{"formula": "bixbyite In2O3", "sg": "Ia-3", "case": "C on O's site, charge -1, 1 unpaired electron", "xc": "PBEsol", "minimum carbon–indium separation r_min [Å]": 2.12, "radial force constant of the shortest C–In pair [eV/Å²]": 10.4, "d(C–In) for the 2nd closest In atom [Å]": 2.16, "k_stretch(C–In) for the 2nd closest In atom to C [eV/Å²]": 9.1, "d(C–In) for the 3rd nearest In atom [Å]": 2.17, "C–In stretching force constant for the 3rd nearest In atom [eV/Å²]": 8.1}